Simulation summary

| Crystal | Space group | Theory | Remark | Result |
|---|---|---|---|---|
| C14H19NO4S | P21 | r2SCAN+rVV10 | - | nearest-neighbour bond length d(H–O) 0.99 angstrom; nearest-neighbour bond length d(H–N) 1.02 angstrom; nearest-neighbour bond length d(C–H) 1.08 angstrom; nearest-neighbour bond length d(C–O) 1.21 angstrom; nearest-neighbour bond length d(C–N) 1.35 angstrom; smallest carbon–carbon separation d_min 1.39 angstrom |
| AgS4ScZr | Imma | HSE06 | - | computed band gap E_g 1.39 eV |
| AsCuLaO | P4/nmm | r2SCAN | metallic, and in good metals electrons carry most of the heat | bulk/shear modulus ratio 2.01; longitudinal speed of sound 4.54 km/s; v_t 2.48 km/s; Debye-averaged speed of sound 2.77 km/s; Debye temperature (Θ_D) 315 K; minimum lattice thermal conductivity κ_min 0.77 W/m-K |
| Mo3Si4Tb2 | P21/c | r2SCAN | - | reflectance (λ = 450 nm) 47 %; reflectance (λ = 550 nm) 48 %; reflectance (λ = 633 nm) 49 %; reflectance (λ = 650 nm) 49 % |
| As3BiLa4 | Pmmm | r2SCAN+rVV10 | - | 5d-projected local density of states at the Fermi level per eV per lanthanum atom 0.032; 4f-projected local density of states at the Fermi level per eV per lanthanum atom 0.011; 6s-projected local density of states at the Fermi level per eV per bismuth atom 0.00; 6p-projected local density of states at the Fermi level per eV per bismuth atom 0.077; 4s-projected local density of states at the Fermi level per eV per arsenic atom 0.00; 4p-projected local density of states at the Fermi level per eV per arsenic atom 0.033 |
| CuO5Pd2 | C2/c | r2SCAN | - | bandgap pressure coefficient α_P 5.2 meV/GPa; computed ∂E_g/∂(ln V) -0.95 eV; computed dE_g^dir/d ln V -0.96 eV; volume dependence of the magnetic moment, ∂ln m/∂ln V 0.17; inverse volume compressibility 183 GPa |
| KNa4CuO2Se | P4/mmm | HSE06 | - | computed band gap E_g 2.81 eV |
| AlCu4Mn | Cmmm | r2SCAN | - | free-carrier plasma energy without interband screening 6.83 eV; lowest bare plasma energy over all polarisations 6.22 eV; energy of the lowest plasmon mode 14.38 eV; Q_LSP (−ε′/ε″) at 633 nm 0.44; absorptance averaged over the solar spectrum in the opaque limit 35 %; T_vis of a 10 nm film 34 % |
| IrTeY2 | R3m | r2SCAN+rVV10 | metallic, and in good metals electrons carry most of the heat | bulk/shear modulus ratio 2.28; longitudinal speed of sound 4.00 km/s; v_t 2.10 km/s; Debye-averaged speed of sound 2.35 km/s; Debye temperature (Θ_D) 235 K; minimum lattice thermal conductivity κ_min 0.52 W/m-K |
| LaPdSb | P63/mmc | r2SCAN+rVV10 | - | absorption cross section per particle volume (C_abs/V) for a small sphere immersed in water, 400 to 700 nm 14 μm²/μm³; absorption cross section per particle volume (C_abs/V) for a small sphere immersed in water, 700 to 1350 nm 2.6 μm²/μm³ |
| F6Ni2Pd | P42/mnm | r2SCAN+U | - | magnetic moment 0.00 Bohr magnetons per atom |
| Ba2GaSi3Zn4 | P-4m2 | r2SCAN | - | absolute value of the nuclear quadrupole coupling constant of gallium 42.9 MHz; frequency of the uppermost Ga NQR line 21.5 MHz |